a tribarium silicate (110)/AlGaN2(100) [wurtzite (11-20)] junction was studied in r²SCAN+rVV10 with HSE06 band edges, where its valence band offset ΔEv (positive if lower in AlGaN2) equals -0.774 eV and its conduction band offset ΔEc (positive if lower in AlGaN2) equals -0.223 eV.